formula  symmetry  functional  remark  mixing energy relative to Nb4CN and Ta4CN in the P21/m structure [meV atom⁻¹]
monoclinic C2N2NbTa7  Pm  MS2  doubtful: it includes the strain energy of another functional's geometry  -9.606